Computed values

With LDA, we obtain for a neutral Se vacancy (site 1 of 6) in TaSn3S2Se6 (P3m1) (48-atom cell) (remark: doubtful: the average over energy may be far from the value at the Fermi level itself, and can even change the other way) a DOS near E_F (about ±0.4 eV) of 0.180 states/eV per atom. With r²SCAN, we obtain for a palladium-for-zinc substitution in wurtzite ZnTe (P63mc, No. 186) (1-in-18 replacement) a unit-cell parameter a of 4.295 Å, a c-axis lattice parameter of 7.129 Å, a ⟨d⟩ from the doped site to its 4 NNs of 2.638 Å and a lattice volume change on a per-atom basis of -0.402 %. With HSE06, we obtain for a (1 1 0)-oriented surface of In2MgSr3 (P4/mmm, No. 123) (film thickness 11.5 Å) (remark: doubtful) a DOS near E_F (about ±0.2 eV) of 0.612 states/eV per atom. Calculations on a (0 0 1)-oriented surface of ZnMgS2 (Pnma, No. 62) (film thickness 13.7 Å) with r²SCAN yield an E_vac − E_VBM of 5.9 eV. With HSE06, we obtain for a (10-10)-oriented surface of Al5ScN6 (P31m, No. 157) (film thickness 4.8 Å) a calculated band-gap energy of 3.4 eV. With HSE06, we obtain for a (3 1 1)-oriented surface of Ni3Si (Pm-3m, No. 221) (film thickness 4.2 Å) a calculated band-gap energy of 0.0 eV. As measured, bulk Ni3Si (Pm-3m) has a band gap of 0 eV (metallic, no gap). Calculations on Tl substituting for Cs in Cs2Hg3I8 (P1) (1 in 4) with SevenNet-l3i5 (machine-learned potential) yield a ΔE_sub of 2.0 eV. Calculations on CdCs2AsH (P21/m, No. 11) with HSE06 yield a shortest interatomic distance of 1.894 Å. With optPBE-vdW, we obtain for a sheet of NiC4N2H8O4 (C2/m) (1 layer) a conduction band minimum below the vacuum level of 3.7 eV. Calculations on neutral interstitial hydrogen in Ca4NBiSe (Cmcm, No. 63) (28 atoms per supercell, pure elements as reference) with PBEsol yield a ΔE_f of 0.5 eV. Calculations on a calcium-for-barium substitution in rhombohedral TiBaO3 (1-in-9 replacement) with BEEF-vdW (remark: doubtful: it includes the strain energy of another functional's geometry) yield a ΔE_sub of 0.3 eV. With PBEsol, we obtain for Al2AuAg3 (Amm2, No. 38) a calculated band-gap energy of 0.0 eV.